First-principles data

rhombohedral AgSiAs (R3m, #160); PBEsol; electron effective mass 0.17 m_0
MgCdO2 (R3m), at 4 GPa; LDA; calculated min. direct gap 0.766 eV
orthorhombic Ca$_{5}$TeSe$_{4}$ (Immm, #71), at p = 0.5 GPa; PBEsol; total (electronic + ionic) dielectric constant 12.3
tetragonal Ti$_{2}$IrAg (P4/mmm, #123), constrained to the Sc$_{2}$IrAg lattice; HSE06; density of electronic states g(E) within roughly 0.2 eV on either side of the Fermi level 0.443 states/eV per atom; mean Fermi speed 2.523 10⁵ m/s